According to PBE+D3(BJ), a two-dimensional crystal of NbWSe₄ (space group C2/m) (2-layer stack) has a mean distance to the closest neighbouring atom of 2.546 Å, a separation of the outermost nuclei along the surface normal of 9.774 Å and a mean spacing of neighbouring layers of 6.323 Å.